With ωB97M-V//r²SCAN+rVV10 with a CCSD(T) cluster correction, we obtain for the etch step (*O)2Si(OH)2 + HF(g) + HF(g) → (*O)SiF(OH)2 + *OH + HF(g) (HF breaking the Si-O back bond, with a second HF as the proton's relay) on OH-terminated a-SiO2, 4.1 OH/nm² (at a site where one Si atom starts bonded to O at 1.60, O at 1.63, O at 1.64, O at 1.64 Å, 1.45 nm² cell) (remark: r2SCAN+rVV10 missed its lab check on barriers; a higher saddle may lie on the way; one patch of a glass that a learned potential made; one site of one small amorphous model; the surface is metastable, as it has a lower form) an activation barrier (from the adsorbed state) of 1.63 eV, a transition-state energy (relative to the separated reactants) of 0.31 eV and a reverse barrier (from the adsorbed products) of 0.96 eV.

Calculations on an Al atom (in CH3Al; bonded to C, and to 3 F of the surface) of reacted AlHMe2 (split into CH3Al (on F) and CH4 (with no bond to the surface)) on fluorinated m-HfO2(-111) at a coverage of 18.3 F atoms nm⁻² (coverage 0.76 per nm²) with r²SCAN ΔSCF on r²SCAN+rVV10 geometries (remark: its lab check passed, but had no case like this; the surface is metastable, as it has a lower form; its calibration, in a metal, may not carry over; other products may be lower) yield a core-level Al 2p3/2 binding energy (from the vacuum level of the adsorbate-free surface, calibrated to one measured line) of 82.46 eV.